Computed values

a collision-limit estimate on r2SCAN-D4//PBE0-D3(BJ) gives the gas-phase reaction V(NEt2)4 → V(NEt2)3 + NEt2 (remark: not checked against measurements) a log10 of an upper bound on the high-pressure rate constant in s⁻¹ (200 °C) of -10.7, a log10 of an upper bound on the high-pressure rate constant in s⁻¹ (300 °C) of -5.2 and a log10 of an upper bound on the high-pressure rate constant in s⁻¹ (400 °C) of -1.3.
a collision-limit estimate on ωB97M-V//PBE0-D3(BJ) predicts that the gas-phase reaction GaBr3(py) → GaBr3 + pyridine (py: pyridine) (remark: not checked against measurements) has a log10 of an upper bound on the high-pressure rate constant in s⁻¹ (200 °C) of 2.9, a log10 of an upper bound on the high-pressure rate constant in s⁻¹ (300 °C) of 5.5 and a log10 of an upper bound on the high-pressure rate constant in s⁻¹ (400 °C) of 7.3.